Calculations on cubic perovskite BaZrO$_{3}$ (-1.2% axial strain in the [111] direction) with DFT-PBEsol yield a hole conductivity effective mass (directional harmonic mean) of 1.157 mₑ, a strain energy of 1.575 meV/atom and a uniaxial stress σ (positive in tension) of -2.711 GPa. With DFT-PBE, we obtain for α-quartz GeO$_{2}$ ((11-20) biaxial strain, ε = -0.75%) (remark: doubtful) a hole conductivity effective mass (directional harmonic mean) of 4.325 mₑ. With DFT-PBE, we obtain for ordered W$_{0.5}$Mo$_{0.5}$O$_{3}$ (Cmm2) (+1.5% axial strain in the [001] direction) (remark: doubtful) a hole conductivity effective mass (directional harmonic mean) of 1.664 mₑ. Calculations on Zn3SeTe2 (P3m1) with GLLB-SC yield a hole conductivity effective mass (directional harmonic mean) of 0.227 mₑ.